Crystal & Method & Minimum adsorbate–surface H–Mo distance [Å] \\
\hline
adsorbed H atom on Mo(321) & rev-vdW-DF2 & 1.90 \\